Q: What does r2SCAN+rVV10 give for the removal of one surface atom as SiF(g) on partially F-substituted Si(100)-(2×1):H (one H per dimer atom, 5.1 H nm⁻² exchanged for F) (periodic surface cell, 1.18 nm² in area) (remark: not checked against measurements; an upper bound)?
A: The removal energy (at the easiest site found, with any ligands taken from the surface) is 6.10 eV.

Q: What does r2SCAN+rVV10 give for the removal of one surface atom as SiF4(g) on F-bearing a-SiO2 in a rearranged geometry after 1:2 exchange of O for F at 0.7 O sites/nm² (periodic surface cell, 1.45 nm² in area) (remark: not checked against measurements; an upper bound; one patch of a glass that a learned potential made)?
A: The removal energy (at the easiest site found, with any ligands taken from the surface) is 3.93 eV.

Q: What does rev-vdW-DF2//r2SCAN+rVV10 give for the removal of one surface atom as AlCl3(g) on AlN(10-10), with one NH2 on each top Al and one H on each top N, after adsorbing 4.3 HCl per nm² (periodic surface cell, 0.93 nm² in area) (remark: not checked against measurements; an upper bound)?
A: The removal energy (at the easiest site found, with any ligands taken from the surface) is 4.19 eV.

Q: What does r2SCAN+rVV10 give for the removal of one surface atom as H2O(g) on hydroxylated (001) surface of anatase TiO2, carrying 4.7 terminal OH per nm², with 4.7 HCl per nm² adsorbed (periodic surface cell, 1.28 nm² in area) (remark: not checked against measurements; an upper bound)?
A: The removal energy (at the easiest site found, with any ligands taken from the surface) is 1.38 eV.